Computed values

trigonal Zn₃Cd₃S₄Te₂ (P3m1) / r2SCAN / wavenumber of the lowest-lying optical phonon at the Brillouin zone centre (negative if imaginary) 23.47 1/cm / average κ_L at 300 K 5.965 W m⁻¹ K⁻¹ / lattice contribution to the thermal conductivity normal to the c axis at 300 K 6.773 W m⁻¹ K⁻¹ / Tr(κ_L)/3 at 300 K with zero isotopic mass variance 6.130 W m⁻¹ K⁻¹